Simulation summary

orthorhombic KCaFeRu<sub>3</sub>P<sub>4</sub> (space group #25) / r²SCAN / density: 5.24 g/cm³ / energy above competing phases: 27 meV/atom / cohesive energy: 4.80 eV/atom / states at Fermi level: 0.29 per eV per atom
monoclinic Ti<sub>2</sub>CrSn<sub>4</sub> (space group #12) / r²SCAN / formation energy: -0.1 eV/atom
hexagonal La<sub>4</sub>NiSb<sub>5</sub> (space group #194) / r2SCAN+rVV10 / density: 6.63 g/cm³ / energy above competing phases: 215 meV/atom / cohesive energy: 4.64 eV/atom / states at Fermi level: 0.27 per eV per atom
cubic HgGa<sub>6</sub>GeAs<sub>8</sub>(331) surface (space group #216) / r²SCAN / surface energy: 0.7 J/m2
Co1 Mo1 Ni2 O6 (space group Pc, monoclinic) / r2SCAN+U / density: 5.45 g/cm³ / energy above competing phases: 66 meV/atom
tetragonal AgCuZnGeTe<sub>4</sub>(102) surface (space group #82) / r2SCAN+rVV10 / surface energy: 0.5 J/m2
Ga2S3 (space group Imm2), no spin / r2SCAN+rVV10 / theoretical band gap: 2.0 eV; vs measured: Ga2S3 (Cc): band gap 3.2 eV
orthorhombic La<sub>2</sub>CuScS<sub>5</sub> (space group #36), no spin / r2SCAN+rVV10 / formation energy: -2.1 eV/atom
MnIrB (space group P-62m) / r²SCAN / volume: 11 Å³/atom
tetragonal TaVO<sub>4</sub> (space group #109) / r2SCAN+U / formation energy: -3.0 eV/atom
monoclinic GeRu<sub>2</sub>O<sub>7</sub> (space group #15) / r2SCAN+rVV10 / theoretical band gap: 0.4 eV
orthorhombic BeWN<sub>2</sub> (space group #58) / r²SCAN / net magnetic moment: 0.0 μB/atom
orthorhombic In<sub>2</sub>RuO<sub>5</sub> (space group #62) / PET-OMat, harmonic, on a structure that the potential relaxed and DFT didn't / lowest optical phonon at Γ (negative if imaginary) by a learned potential: 56 cm⁻¹ / highest phonon at Γ without the LO shift by a learned potential: 815 cm⁻¹ / lowest phonon among the waves that double the cell (negative if imaginary) by a learned potential: 31 cm⁻¹ / most imaginary phonon (negative, or 0 if there is none) by a learned potential: 0 cm⁻¹ / top of the phonon spectrum by a learned potential: 835 cm⁻¹ / mean phonon frequency by a learned potential: 328 cm⁻¹
LaAg2InO4 (space group P-1), no spin / r²SCAN / formation energy: -1.8 eV/atom
orthorhombic BaCdSnTe<sub>4</sub>(110) surface (space group #40) / r2SCAN+rVV10 / surface energy: 0.3 J/m2
orthorhombic BaLa<sub>2</sub>MnO<sub>6</sub> (space group #63) / r2SCAN+U / volume: 15 Å³/atom
Rh4O3 (space group Pmmm) / r²SCAN / formation energy: -0.6 eV/atom
rhombohedral thallium bismuth ditelluride (TlBiTe<sub>2</sub>) (space group #166), carriers: electrons / HSE / electron mass in HSE06, in the lightest direction: 0.11 mₑ / electron mass in HSE06, in the heaviest direction: 0.36 mₑ / assured density-of-states mass of the electrons in HSE06: 0.19 mₑ / complexity factor of the electrons in HSE06: 1.7 / assured complexity factor of the electrons in HSE06: 1.4 / least vertical distance from the electrons' band to the next, near its edge, in HSE06: 1.27 eV
Co2Pd3ZnAl3 (space group I4mm) / r²SCAN (remark: the magnetic order is undecided) / largest atomic moment: 1.68 μB / magnetisation: 0.00 T / size of the spin polarisation at Fermi level: 0.00 % / lead of parallel spins over the best other order: -1 meV per magnetic atom
LaFe4Al8 (space group P1) / r²SCAN / volume: 15 Å³/atom
LiCuMgCrO4 (space group Cm) / r2SCAN+U / density: 4.84 g/cm³ / energy above competing phases: 59 meV/atom
tetragonal SrCu<sub>3</sub>O<sub>4</sub> (space group #123) / r2SCAN+U / largest atomic moment: 0.68 μB / magnetisation: 0.00 T / lead of parallel spins over the best other order: -115 meV per magnetic atom
orthorhombic Si<sub>4</sub>C<sub>3</sub>NF (space group #62) / HSE / theoretical least direct gap: 2.71 eV
orthorhombic Ba<sub>2</sub>RuO<sub>6</sub> (space group #44) / r²SCAN / formation energy: -1.9 eV/atom